Simulation summary

With detailed balance with unit sticking on RPBE//rev-vdW-DF2, we obtain for adsorbed BH₂N(C(CH₃)(NCH₃))(CH₃) on the (111) surface of rhodium (remark: the same calculation in rev-vdW-DF2 missed its lab check on binding energies) a log10 of the desorption rate constant in s⁻¹ at 200 °C of 9.5, a log10 of the desorption rate constant in s⁻¹ at 300 °C of 11.2 and a log10 of the desorption rate constant in s⁻¹ at 400 °C of 12.4.

With detailed balance with unit sticking on rev-vdW-DF2, we obtain for AlH2(iPr-amd) adsorbed on Co(0001) (iPr-amd: N,N'-diisopropylacetamidinate) (remark: this method missed its lab check on binding energies) a log10 of the desorption rate constant in s⁻¹ at 200 °C of -2.6, a log10 of the desorption rate constant in s⁻¹ at 300 °C of 1.3 and a log10 of the desorption rate constant in s⁻¹ at 400 °C of 4.0.

With detailed balance with unit sticking on RPBE//rev-vdW-DF2, we obtain for SiI₂ on Si-terminated C54-TiSi₂(111) (remark: the same calculation in rev-vdW-DF2 missed its lab check on binding energies; some starts fell apart, so it may be short-lived) a log10 of the desorption rate constant in s⁻¹ at 200 °C of 3.9, a log10 of the desorption rate constant in s⁻¹ at 300 °C of 6.2 and a log10 of the desorption rate constant in s⁻¹ at 400 °C of 7.8.

With detailed balance with unit sticking on rev-vdW-DF2, we obtain for adsorbed HCHO on Si-terminated CoSi₂(111) (remark: this method missed its lab check on binding energies) a log10 of the desorption rate constant in s⁻¹ at 200 °C of 5.4, a log10 of the desorption rate constant in s⁻¹ at 300 °C of 7.5 and a log10 of the desorption rate constant in s⁻¹ at 400 °C of 8.9.

Calculations on the CH₃ adsorbate on the Al/Ni-terminated NiAl(110) facet with detailed balance with unit sticking on RPBE//rev-vdW-DF2 (remark: the same calculation in rev-vdW-DF2 missed its lab check on binding energies) yield a log10 of the desorption rate constant in s⁻¹ at 200 °C of 5.5, a log10 of the desorption rate constant in s⁻¹ at 300 °C of 7.4 and a log10 of the desorption rate constant in s⁻¹ at 400 °C of 8.7.

Calculations on adsorbed SiF₂I₂ on Si-terminated Mo₅Si₃(110) with detailed balance with unit sticking on rev-vdW-DF2 (remark: this method missed its lab check on binding energies) yield a log10 of the desorption rate constant in s⁻¹ at 200 °C of 11.4, a log10 of the desorption rate constant in s⁻¹ at 300 °C of 12.2 and a log10 of the desorption rate constant in s⁻¹ at 400 °C of 12.8.

Calculations on CH3Cl adsorbed on N-terminated ε-TaN(10-11) with detailed balance with unit sticking on rev-vdW-DF2 (remark: this method missed its lab check on binding energies) yield a log10 of the desorption rate constant in s⁻¹ at 200 °C of 4.1, a log10 of the desorption rate constant in s⁻¹ at 300 °C of 6.0 and a log10 of the desorption rate constant in s⁻¹ at 400 °C of 7.3.

Calculations on Ru(chd)(CO)3 adsorbed on Ru(0001) (chd: 1,3-cyclohexadiene) with detailed balance with unit sticking on RPBE//rev-vdW-DF2 (remark: the same calculation in rev-vdW-DF2 missed its lab check on binding energies) yield a log10 of the desorption rate constant in s⁻¹ at 200 °C of 8.0, a log10 of the desorption rate constant in s⁻¹ at 300 °C of 10.2 and a log10 of the desorption rate constant in s⁻¹ at 400 °C of 11.7.

With detailed balance with unit sticking on rev-vdW-DF2, we obtain for the SiHF₃ adsorbate on the Co/Si-terminated CoSi(100) facet (remark: this method missed its lab check on binding energies) a log10 of the desorption rate constant in s⁻¹ at 200 °C of 4.1, a log10 of the desorption rate constant in s⁻¹ at 300 °C of 6.2 and a log10 of the desorption rate constant in s⁻¹ at 400 °C of 7.6.

With detailed balance with unit sticking on optB88-vdW//rev-vdW-DF2, we obtain for the N₂O adsorbate on Ir(111) (remark: the same calculation in rev-vdW-DF2 missed its lab check on binding energies) a log10 of the desorption rate constant in s⁻¹ at 200 °C of 10.1, a log10 of the desorption rate constant in s⁻¹ at 300 °C of 11.2 and a log10 of the desorption rate constant in s⁻¹ at 400 °C of 11.9.

Calculations on the AlHCl₂ adsorbate on the Al/Sc-terminated Al₃Sc(111) facet with detailed balance with unit sticking on r2SCAN+rVV10//rev-vdW-DF2 (remark: the same calculation in rev-vdW-DF2 missed its lab check on binding energies) yield a log10 of the desorption rate constant in s⁻¹ at 200 °C of -1.7, a log10 of the desorption rate constant in s⁻¹ at 300 °C of 1.5 and a log10 of the desorption rate constant in s⁻¹ at 400 °C of 3.6.

With detailed balance with unit sticking on rev-vdW-DF2, we obtain for SiF2I2 adsorbed on Ni/Si-terminated NiSi(111) (remark: this method missed its lab check on binding energies) a log10 of the desorption rate constant in s⁻¹ at 200 °C of 11.6, a log10 of the desorption rate constant in s⁻¹ at 300 °C of 12.4 and a log10 of the desorption rate constant in s⁻¹ at 400 °C of 13.0.

With detailed balance with unit sticking on optB88-vdW//rev-vdW-DF2, we obtain for MoOI₄ on Si-terminated tetragonal MoSi₂(112) (remark: the same calculation in rev-vdW-DF2 missed its lab check on binding energies; the surface itself rearranges; some starts fell apart, so it may be short-lived) a log10 of the desorption rate constant in s⁻¹ at 200 °C of -24.9, a log10 of the desorption rate constant in s⁻¹ at 300 °C of -17.3 and a log10 of the desorption rate constant in s⁻¹ at 400 °C of -12.1.

Calculations on AlH2(hfac) adsorbed on Al-terminated θ-CuAl2(001) (hfac: hexafluoroacetylacetonate) with detailed balance with unit sticking on r2SCAN+rVV10//rev-vdW-DF2 (remark: the same calculation in rev-vdW-DF2 missed its lab check on binding energies) yield a log10 of the desorption rate constant in s⁻¹ at 200 °C of -12.5, a log10 of the desorption rate constant in s⁻¹ at 300 °C of -7.0 and a log10 of the desorption rate constant in s⁻¹ at 400 °C of -3.1.

With detailed balance with unit sticking on RPBE//rev-vdW-DF2, we obtain for IrF6 adsorbed on Si-terminated IrSi(011) (axes b < a < c) (remark: the same calculation in rev-vdW-DF2 missed its lab check on binding energies) a log10 of the desorption rate constant in s⁻¹ at 200 °C of -19.9, a log10 of the desorption rate constant in s⁻¹ at 300 °C of -13.7 and a log10 of the desorption rate constant in s⁻¹ at 400 °C of -9.4.

Calculations on the C₂H₄ adsorbate on the N/Ti-terminated TiN(100) facet with detailed balance with unit sticking on optB88-vdW//rev-vdW-DF2 (remark: the same calculation in rev-vdW-DF2 missed its lab check on binding energies) yield a log10 of the desorption rate constant in s⁻¹ at 200 °C of 10.6, a log10 of the desorption rate constant in s⁻¹ at 300 °C of 11.4 and a log10 of the desorption rate constant in s⁻¹ at 400 °C of 11.8.

Calculations on Al(CH₃CH(CH₂)CH₃)2I adsorbed on the Al-terminated γ-TiAl(110) surface with detailed balance with unit sticking on r2SCAN+rVV10//rev-vdW-DF2 (remark: the same calculation in rev-vdW-DF2 missed its lab check on binding energies; some starts fell apart, so it may be short-lived; the slab's lower magnetic state isn't used) yield a log10 of the desorption rate constant in s⁻¹ at 200 °C of 1.8, a log10 of the desorption rate constant in s⁻¹ at 300 °C of 4.7 and a log10 of the desorption rate constant in s⁻¹ at 400 °C of 6.8.

Calculations on Al(CH3)2Cp adsorbed on Al/Ir-terminated IrAl(110) with detailed balance with unit sticking on rev-vdW-DF2 (remark: this method missed its lab check on binding energies) yield a log10 of the desorption rate constant in s⁻¹ at 200 °C of -11.1, a log10 of the desorption rate constant in s⁻¹ at 300 °C of -5.5 and a log10 of the desorption rate constant in s⁻¹ at 400 °C of -1.6.

With detailed balance with unit sticking on rev-vdW-DF2, we obtain for the CH₃CCH adsorbate on W(110) (remark: this method missed its lab check on binding energies) a log10 of the desorption rate constant in s⁻¹ at 200 °C of -28.8, a log10 of the desorption rate constant in s⁻¹ at 300 °C of -20.7 and a log10 of the desorption rate constant in s⁻¹ at 400 °C of -15.0.

Calculations on the SiH₂Cl₂ adsorbate on the Si/Ti-terminated Ti₅Si₃(0001) facet with detailed balance with unit sticking on rev-vdW-DF2 (remark: this method missed its lab check on binding energies; the program warned about an electronic state; some starts fell apart, so it may be short-lived) yield a log10 of the desorption rate constant in s⁻¹ at 200 °C of -10.9, a log10 of the desorption rate constant in s⁻¹ at 300 °C of -6.0 and a log10 of the desorption rate constant in s⁻¹ at 400 °C of -2.6.

With detailed balance with unit sticking on rev-vdW-DF2, we obtain for cyclo[CH(SiH₃)CHCHCHCH] adsorbate on the Si-terminated (111) surface of NiSi₂ (remark: this method missed its lab check on binding energies) a log10 of the desorption rate constant in s⁻¹ at 200 °C of 4.9, a log10 of the desorption rate constant in s⁻¹ at 300 °C of 7.2 and a log10 of the desorption rate constant in s⁻¹ at 400 °C of 8.8.

Calculations on the HCHO adsorbate on Mo(110) with detailed balance with unit sticking on rev-vdW-DF2 (remark: this method missed its lab check on binding energies) yield a log10 of the desorption rate constant in s⁻¹ at 200 °C of -7.7, a log10 of the desorption rate constant in s⁻¹ at 300 °C of -3.4 and a log10 of the desorption rate constant in s⁻¹ at 400 °C of -0.4.

With detailed balance with unit sticking on rev-vdW-DF2, we obtain for Si-terminated PtSi(011) with adsorbed cyclo[CH₂CH₂CH₂CH₂CH₂CH₂CHCH] (axes b < a < c) (remark: this method missed its lab check on binding energies) a log10 of the desorption rate constant in s⁻¹ at 200 °C of -0.7, a log10 of the desorption rate constant in s⁻¹ at 300 °C of 2.6 and a log10 of the desorption rate constant in s⁻¹ at 400 °C of 4.9.

Calculations on HF/RuSi(110) (CsCl-type, Ru/Si-terminated) with detailed balance with unit sticking on r2SCAN+rVV10//rev-vdW-DF2 (remark: the same calculation in rev-vdW-DF2 missed its lab check on binding energies) yield a log10 of the desorption rate constant in s⁻¹ at 200 °C of 11.5, a log10 of the desorption rate constant in s⁻¹ at 300 °C of 11.7 and a log10 of the desorption rate constant in s⁻¹ at 400 °C of 11.9.

Calculations on iPr-dad adsorbed on Al/Co-terminated CoAl(110) (iPr-dad: 1,4-diisopropyl-1,4-diazabutadiene) with detailed balance with unit sticking on r2SCAN+rVV10//rev-vdW-DF2 (remark: the same calculation in rev-vdW-DF2 missed its lab check on binding energies; the slab's lower magnetic state isn't used) yield a log10 of the desorption rate constant in s⁻¹ at 200 °C of -17.8, a log10 of the desorption rate constant in s⁻¹ at 300 °C of -11.2 and a log10 of the desorption rate constant in s⁻¹ at 400 °C of -6.6.

With detailed balance with unit sticking on r2SCAN+rVV10//rev-vdW-DF2, we obtain for Al(CH3)Cl2 adsorbed on Ni(111) (remark: the same calculation in rev-vdW-DF2 missed its lab check on binding energies; a bond is so stretched that an adsorbate may be little more than its pieces; some starts fell apart, so it may be short-lived) a log10 of the desorption rate constant in s⁻¹ at 200 °C of -5.7, a log10 of the desorption rate constant in s⁻¹ at 300 °C of -1.9 and a log10 of the desorption rate constant in s⁻¹ at 400 °C of 0.8.

With detailed balance with unit sticking on r2SCAN+rVV10//rev-vdW-DF2, we obtain for CH₃NCH₂ on Si-terminated tetragonal WSi₂(112) (remark: the same calculation in rev-vdW-DF2 missed its lab check on binding energies; the surface itself rearranges) a log10 of the desorption rate constant in s⁻¹ at 200 °C of -1.3, a log10 of the desorption rate constant in s⁻¹ at 300 °C of 2.0 and a log10 of the desorption rate constant in s⁻¹ at 400 °C of 4.3.

With detailed balance with unit sticking on optB88-vdW//rev-vdW-DF2, we obtain for AlH₂(acac) on Al/Rh-terminated RhAl(110) (acac: acetylacetonate) (remark: the same calculation in rev-vdW-DF2 missed its lab check on binding energies) a log10 of the desorption rate constant in s⁻¹ at 200 °C of -14.2, a log10 of the desorption rate constant in s⁻¹ at 300 °C of -8.7 and a log10 of the desorption rate constant in s⁻¹ at 400 °C of -4.8.

Calculations on adsorbed CH₃CH₂CH₃ on Al-terminated Al₃Ti(110) with detailed balance with unit sticking on r2SCAN+rVV10//rev-vdW-DF2 (remark: the same calculation in rev-vdW-DF2 missed its lab check on binding energies) yield a log10 of the desorption rate constant in s⁻¹ at 200 °C of 12.5, a log10 of the desorption rate constant in s⁻¹ at 300 °C of 12.8 and a log10 of the desorption rate constant in s⁻¹ at 400 °C of 13.0.

Calculations on the Mo₂N(001) slab (β phase, Mo/N termination) with H₂O adsorbed with detailed balance with unit sticking on r2SCAN+rVV10//rev-vdW-DF2 (remark: the same calculation in rev-vdW-DF2 missed its lab check on binding energies) yield a log10 of the desorption rate constant in s⁻¹ at 200 °C of 6.1, a log10 of the desorption rate constant in s⁻¹ at 300 °C of 7.7 and a log10 of the desorption rate constant in s⁻¹ at 400 °C of 8.7.

With detailed balance with unit sticking on rev-vdW-DF2, we obtain for the CH₂CO adsorbate on Cu(111) (remark: this method missed its lab check on binding energies) a log10 of the desorption rate constant in s⁻¹ at 200 °C of 12.1, a log10 of the desorption rate constant in s⁻¹ at 300 °C of 12.6 and a log10 of the desorption rate constant in s⁻¹ at 400 °C of 13.0.

With detailed balance with unit sticking on rev-vdW-DF2, we obtain for SiBrCl₃ on Si-terminated HfSi(210) (b < c < a setting) (remark: this method missed its lab check on binding energies) a log10 of the desorption rate constant in s⁻¹ at 200 °C of 9.2, a log10 of the desorption rate constant in s⁻¹ at 300 °C of 10.4 and a log10 of the desorption rate constant in s⁻¹ at 400 °C of 11.2.